Re on Al's site in ScAl7N8 [Cm] (an ordered alloy, on the 2a site with 4 N neighbours at a mean 1.91 Å) was studied in HSE06, where its shortest Re–N bond length, q = +1 equals 1.94 Å, its magnitude of the Re displacement from its lattice site for defect charge +1 equals 0.37 Å, its shortest Re–N bond length, q = 0 equals 1.95 Å, its magnitude of the Re displacement from its lattice site for defect charge 0 equals 0.39 Å, its shortest Re–N bond length, q = -1 equals 1.93 Å and its magnitude of the Re displacement from its lattice site for defect charge -1 equals 0.43 Å.